orthorhombic Sn2Cd3Se4Te (No. 44)
functional: DFT (PBEsol)
remark: doubtful: the gap is so narrow that the bands may be inverted
hole effective mass (harmonic mean over directions): 0.620 m0

BAl2N2As (P3m1)
functional: WC
hole effective mass (harmonic mean over directions): 0.328 m0

triclinic ordered OsAsTe0.5Se0.5 (No. 2)
functional: r2SCAN meta-GGA
hole effective mass (harmonic mean over directions): 0.635 m0

zinc-blende Si0.5Ge0.5, -1% strain applied along the [001] axis
functional: rSCAN
hole effective mass (harmonic mean over directions): 0.171 m0
energy relative to the unstrained structure: 0.817 meV per atom
axial stress under uniaxial loading (tensile positive): -1.207 GPa

orthorhombic bismuth tungstate (No. 41), (100) biaxial strain, ε = -1%
functional: HSE06 hybrid DFT
remark: doubtful
hole effective mass (harmonic mean over directions): 5.769 m0

monoclinic ordered KI1.5Br0.5 (No. 12)
functional: DFT (PBEsol)
remark: doubtful
hole effective mass (harmonic mean over directions): 1.631 m0

monoclinic CdClI (No. 11), +3.6% strain applied along the [001] axis
functional: r²SCAN+D3(BJ)
remark: doubtful
hole effective mass (harmonic mean over directions): 0.689 m0

trigonal Cd5ZnSTe5 (No. 156)
functional: r2SCAN meta-GGA
hole effective mass (harmonic mean over directions): 0.270 m0

hexagonal LiTaTe2 (No. 194)
functional: WC
hole effective mass (harmonic mean over directions): 0.814 m0
Hill shear modulus: 38.37 GPa
Hill Young's modulus EH: 94.96 GPa
c11: 126.3 GPa
c12: 36.05 GPa

tetragonal calcium titanate perovskite, -2.25% strain applied along the [001] axis
functional: SCAN
hole effective mass (harmonic mean over directions): 1.883 m0
energy relative to the unstrained structure: 6.857 meV per atom
axial stress under uniaxial loading (tensile positive): -8.192 GPa

tetragonal Cd2HgS2Te (No. 119)
functional: AK13
hole effective mass (harmonic mean over directions): 0.374 m0

rhombohedral PbTl2MoWO8 (No. 160)
functional: r2SCAN meta-GGA
remark: doubtful
hole effective mass (harmonic mean over directions): 1.672 m0

C3H20N4S10 (Fmm2)
functional: HSE06+D3
remark: doubtful
hole effective mass (harmonic mean over directions): 5.350 m0

trigonal Na2LiRhH6 (No. 164)
functional: PBEsol+SOC
hole effective mass (harmonic mean over directions): 1.352 m0

Ga7N2P5 (I-4m2), +2.25% uniaxial strain along [001], other dimensions held
functional: DFT (PBEsol)
remark: doubtful: the gap is so narrow that the bands may be inverted
hole effective mass (harmonic mean over directions): 0.124 m0

monoclinic C7H5P (No. 7)
functional: rVV10
remark: doubtful
hole effective mass (harmonic mean over directions): 2.493 m0